MgGeSi2As4 [I-4, no. 82] by PET-OMat-S (machine-learned potential) => E_f -0.1 eV atom⁻¹
InCuAu2Sn2 [Immm] by LDA (remark: doubtful: it includes the strain energy of another functional's geometry) => E_f -0.1 eV atom⁻¹
ZrSi2O6 [C2, no. 5] by PBE (remark: doubtful: it includes the strain energy of another functional's geometry) => E_f -2.9 eV atom⁻¹
Ga3Te4 [Fd-3m, no. 227] by r²SCAN => E_f -0.2 eV atom⁻¹
ordered Hg0.5Zn0.5S [P3m1, no. 156], P3m1 order with 38% unlike pairs by PET-OMat-S (machine-learned potential) => E_f -0.4 eV atom⁻¹
CrWO6 [P4/nmm, no. 129] by LDA (remark: doubtful: it includes the strain energy of another functional's geometry) => E_f -2.0 eV atom⁻¹
Mo5TaN6 [Cm, no. 8] by PET-OMat-S (machine-learned potential) => E_f -0.5 eV atom⁻¹
Al3Ga3N4P2 [Cm, no. 8] by PET-OMat-S (machine-learned potential) => E_f -0.7 eV atom⁻¹
CrNbN2 [P-6m2] by MACE-MPA-0 (machine-learned potential) => E_f -0.6 eV atom⁻¹
Cd2SSe [Cm] by PBEsol => E_f -0.6 eV atom⁻¹
Ta2CSi [R-3m, no. 166] by PBEsol => E_f -0.4 eV atom⁻¹
PbHfCSn [Pmm2, no. 25] by r2SCAN+rVV10 (remark: doubtful: it includes the strain energy of another functional's geometry) => E_f 0.3 eV atom⁻¹
PbGeO3 [R32] by PBE+D3(BJ) (remark: doubtful: it includes the strain energy of another functional's geometry) => E_f -1.2 eV atom⁻¹
Sn4NiAu3 [P-3m1, no. 164] by MACE-MPA-0 (machine-learned potential) => E_f -0.2 eV atom⁻¹
hexagonal Y2O3 [P-3m1, no. 164] by RPBE (remark: doubtful: it includes the strain energy of another functional's geometry) => E_f -3.3 eV atom⁻¹; vs measured: Y2O3 (C): formation enthalpy = -1905.3 kJ/mol (298 K)
Sn3CGe2 [I-4m2, no. 119] by PBE => E_f 0.5 eV atom⁻¹
Al2CoRu [Fm-3m, no. 225] by PET-OMat-S (machine-learned potential) => E_f -0.6 eV atom⁻¹
Al2LaCsGe2 [Pmm2, no. 25] by PBE => E_f -0.2 eV atom⁻¹
CaMnSn [P4/nmm] by PET-OMat-S (machine-learned potential) (remark: not the ground state) => E_f -0.3 eV atom⁻¹
ordered Ga0.375Al0.625N [P3m1, no. 156], P3m1 order with 12% unlike pairs by LDA (remark: doubtful: it includes the strain energy of another functional's geometry) => E_f -1.3 eV atom⁻¹
V3Al2N [P4132] by TPSS (remark: doubtful: it includes the strain energy of another functional's geometry) => E_f -0.6 eV atom⁻¹
CuCo [Cmmm, no. 65] by PBE => E_f 0.2 eV atom⁻¹
Mg3HgS2Se2 [P3m1, no. 156] by PBEsol => E_f -1.0 eV atom⁻¹
Pb2CGe [R3m, no. 160] by PBE+D3 => E_f 0.4 eV atom⁻¹